DFT results

We ran r2SCAN meta-GGA on a Zn atom (with a share of the trapped electrons; neighbours O at 1.99, 2.02 and 2.15 Å; nearest metal Ga at 2.44 Å; 2.67 Å from the defect) at an O vacancy holding one H (charge -1; as H on metal; the missing O was bonded to 2 In and 1 Zn; nearest metals In at 2.0 Å, In at 2.1 Å, Zn at 2.7 Å, Zn at 3.5 Å and In at 3.6 Å) in amorphous InGaZnO4 of low density (5.53 g/cm³) (remark: a learned potential made the glass; it may ionize in a larger cell; metals trap two of the electrons, and in HSE06 such forms are almost never as stable as charge +1) and found that its defect-induced increase in the s-electron population of the atom's sphere is 0.08.